[HSE] oxygen vacancy near the a-Al₂O₃/a-SiO₂ interface, 5.4 Å deep in the a-Al₂O₃ layer measured from interface 2, bonded to 2 Al (remark: one site in one model; a metastable level; the glass itself may hold the carrier; a nearby site is lower; a lower state of another sort isn't counted; includes a wider rearrangement of the stack; not converged with the cell's size; a lower structure may be missing; this method missed its lab check; includes rebonding): vertical trap level E_T − E_V(a-Al₂O₃) for charge +1 → +2 = 1.66 eV, structural relaxation energy after vertical charging, q = +1 to q = +2 = 3.34 eV, ΔQ = (Σ m_i ΔR_i²)^½ between charge states +2 and +1 = 29.1 amu^½ Å